At the DFT (r2SCAN) level, nitrogen diffusing through bulk molybdenum (remark: this method missed its lab check) shows a Q (formation + migration) of 0.79 eV.
At the RPBE level, Y diffusion in bulk hcp Ru (remark: the same calculation in r2SCAN missed its lab check) shows a Q (formation + migration) of 4.02 eV.
According to r²SCAN+rVV10, Ti diffusion in bulk Cu (remark: the same calculation in r2SCAN missed its lab check) has a Q (formation + migration) of 1.98 eV.
At the RPBE level, bismuth diffusing through bulk rhodium (remark: the same calculation in r2SCAN missed its lab check) shows a Q (formation + migration) of 2.94 eV.